Q: What does DFT-PBEsol give for randomly placed Si atoms on Cr sites in Cr₃Si (Pm3̄n) (8% of Cr sites, equivalent to 6.2 per 100 total lattice sites)?
A: The root-mean-square displacement of the atoms from their lattice sites is 0.04 Å and the largest principal strain against the perfect crystal at equal volume (in any cell, uncertain by up to 2 points) is 0.2 %.

Task: estimate the LAK on r2SCAN geometries result for an O atom (bonded to 1 In and 2 Zn at 1.86 to 2.05 Å) in low-density a-InGaZnO₄ model with ρ = 4.75 g·cm⁻³ (defect-free quenched configuration #1) (remark: such values missed their lab check; a learned potential made the glass).
Answer: quadrupole coupling C_Q of ¹⁷O 3.92 MHz

Q: What does transition-state theory on RPBE//r2SCAN+rVV10 give for the etch step (*N)2Si(OH)2 + H2O(g) → (*N)Si(OH)3 + *NH (H2O breaking the Si-N back bond; once the site has reacted with 1 H2O; the site also has a dative bond to *NH2) on β-Si3N4(0001) with 6.0 NH2 and 6.0 NH per nm² (1.50 nm² cell) (remark: r2SCAN+rVV10 missed its lab check on barriers; a higher saddle may lie on the way; a lower path may exist)?
A: The log10 of the rate of crossing the barrier in s⁻¹ (from the gas at 1 Torr, per free site, 25 °C) is -19.0, the log10 of the rate of crossing the barrier in s⁻¹ (from the gas at 1 Torr, per free site, 250 °C) is -10.1, the log10 of the rate of crossing the barrier in s⁻¹ (from the gas at 1 Torr, per free site, 600 °C) is -5.3, the log10 of the rate constant of crossing the barrier in s⁻¹ (from the adsorbed state, 25 °C) is -12.0 and the log10 of the rate constant of crossing the barrier in s⁻¹ (from the adsorbed state, 250 °C) is -1.8.

Q: What does DFT-PBEsol give for an interstitial C atom (Cᵢ) in A-type La₂O₃ (minimum-energy geometry along the jump path) (remark: a rival form or path lies close; not checked against measurements)?
A: The relaxation volume (charge -2, Fermi level at the valence band top) is 19.5 Å³ and the relaxation volume (charge -2, Fermi level at the conduction band bottom) is 18.9 Å³.